Calculated properties

short-circuited RuAl(110)/Hf0.5Zr0.5O2(001)/RuAl(110) capacitor with a ferroelectric Pca2_1 film, 8 cation planes thick, ordered alloy, CsCl-type RuAl strained to fit the film, abrupt single-domain model, polarization counted from cubic fluorite, with 1 O added for each outermost cation at its top interface, polarized away from the top interface, at the interface that the polarization points away from by r²SCAN+rVV10 (remark: not checked against measurements; an electrode reconstructed) → number of contacts per unit area between film Hf and electrode Al atoms 3.8 per nm², minimum distance between Hf in the film and Al in the electrode 2.96 Å, mean separation of film Hf and electrode Al atoms in contact across the interface 3.19 Å, number of contacts per unit area between film Zr and electrode Al atoms 6.3 per nm², minimum distance between Zr in the film and Al in the electrode 3.01 Å, mean separation of film Zr and electrode Al atoms in contact across the interface 3.25 Å